DFT results

Formula & Symmetry & Functional & Remark & Energy of mixing ΔE$_{mix}$ (reference states: GaSF and AlSF, both in space group P3m1) [meV atom⁻¹] \\
\hline
Al3GaS4F4 & P3m1 & SCAN & doubtful: it includes the strain energy of another functional's geometry & 0.871 \\